DFT results

In the lab, VB2 (P6/mmm) at ambient pressure shows a bulk modulus of 322 GPa. When AlB2-type VB2 (P6/mmm) (at 10 GPa) is calculated with PET-OMAD-S (machine-learned potential), the bulk modulus is 290 GPa.